{"formula": "hexagonal PbNbS₂", "sg": "P6₃/mmc", "xc": "r²SCAN", "volume [Å³ per atom]": 22.0}
{"formula": "monoclinic Na₅GaGe₂", "sg": "P2₁/m", "xc": "a fit to the RPA's screening (on r²SCAN's bands)", "inverse range of the screening [Å⁻¹]": 0.97}
{"formula": "triclinic ScGaCl₂F₄", "sg": "P1", "case": "spin polarisation off", "xc": "r²SCAN+U", "density [g/cm³]": 3.23}
{"formula": "wurtzite GaN", "sg": "P63mc", "xc": "r²SCANh", "calculated least direct gap [eV]": 3.13, "density [g/cm³]": 6.16, "energy above competing phases [meV/atom]": -668, "experimental value": "band gap 3.39 eV (wurtzite, 298 K), density 6.15 g/cm³ (wurtzite, 300 K)"}